Pd2As [Cmc21], (001) surface, ending in Pd over As by r2SCAN -> work function 4.65 eV
CaCuAuSi2 [I-4m2], (001) surface, ending in Ca over Si by r2SCAN -> work function 2.62 eV
B2 IrAl(111) surface [Pm-3m], top layer Ir, then Al by r2SCAN -> work function 4.78 eV
full-Heusler YPd2Sb(111) surface, top layer a half-occupied layer of Sb, then Pd by r2SCAN -> work function 4.61 eV
O15 Sc16(10-11) surface [R-3m], top layer 3 O, then 4 Sc by r2SCAN -> work function 2.72 eV
Pt3 Sc4 Zn1(10-11) surface [R-3m], top layer a half-occupied layer of Zn, then Sc by r2SCAN -> work function 3.45 eV
CaCu5-type YFe5(10-11) surface, top layer a half-occupied layer of Fe, then Fe and Fe by r2SCAN -> work function 3.79 eV
cubic Laves phase EuAl2(110) surface, top layer a half-occupied layer of Al, then EuAl by r2SCAN -> work function 3.74 eV
orthorhombic MnAl6(001) surface, top layer Al, then MnAl2 by r2SCAN -> work function 4.36 eV
Ge1 Ru1 Tm1(001) surface [Pnma], top layer Tm, then Ge by r2SCAN -> work function 2.95 eV
Al2 Ba1 Zn2(101) surface [I4/mmm], top layer Zn, then Al by r2SCAN -> work function 3.91 eV
Fe4 Hf1 Ta1(111) surface [F-43m], top layer 3 Fe, then Ta by r2SCAN -> work function 4.64 eV
N1 Ta2 Zr1(101) surface [P4/nmm], top layer Zr, then Ta by r2SCAN -> work function 3.76 eV
C5 Sc1 Ta4(0001) surface [R-3m], top layer a half-occupied layer of Sc, then C by r2SCAN -> work function 2.98 eV
Au1 Ba1 In2 Pd1(001) surface [P4/nmm], top layer a half-occupied layer of Ba, then Au by r2SCAN -> work function 1.87 eV
B4 Ir4 La1(100) surface [P4_2/n], top layer La, then Ir by r2SCAN -> work function 2.32 eV
skutterudite Co2Ge3S3(10-11) surface [R-3], top layer Ge2S2, then GeS2 by r2SCAN -> work function 5.00 eV
Fe2 La1 Si2(001) surface [I4/mmm], top layer a half-occupied layer of La, then Si by r2SCAN -> work function 1.93 eV
Ag2 La1(001) surface [Imma], top layer La, then 2 Ag by r2SCAN -> work function 2.65 eV
Mn1 N1 O1 Si1(100) surface [Pca2_1], top layer Mn, then Si by r2SCAN -> work function 4.83 eV
ErCu2Si2 [I4/mmm], (103) surface, ending in Cu over Si by r2SCAN -> work function 4.27 eV
Bi2FeO6 [P42/mnm], (001) surface, ending in FeO2 over BiO2 by r2SCAN -> work function 6.67 eV
TiNiSi-type MnNiGe(100) surface, top layer Mn, then Ni by r2SCAN -> work function 4.07 eV
Cu7Ag [P4/mmm], (001) surface, ending in Cu over Cu, Cu, Cu, Cu, Cu and Cu by r2SCAN -> work function 4.46 eV
Mn3 Sc2 W1(110) surface [C2/m], top layer Sc, then WMn2 by r2SCAN -> work function 2.71 eV
Al1 Hf1 Ir1 Ni1(111) surface [F-43m], top layer a half-occupied layer of Ni, then Al by r2SCAN -> work function 4.46 eV
In2 La1 Pd4 Sr1(10-11) surface [P-6m2], top layer Sr, then Pd by r2SCAN -> work function 2.82 eV
Ge2 Mg1 Pt7(101) surface [I4/mmm], top layer a half-occupied layer of Pt, then Pt and Ge by r2SCAN -> work function 5.00 eV
Fe2NiSi [F-43m], (100) surface, ending in FeNi over FeSi by r2SCAN -> work function 4.04 eV
thiospinel NiCo2S4(111) surface, top layer a half-occupied layer of Co, then S by r2SCAN -> work function 5.48 eV
Ge3 Pr2 Zn6(0001) surface [P-62m], top layer Pr2Zn3, then Zn3Ge3 by r2SCAN -> work function 3.51 eV
B2 Ge1 Mn5(101) surface [I4/mcm], top layer Mn, then B, Mn and Ge by r2SCAN -> work function 3.95 eV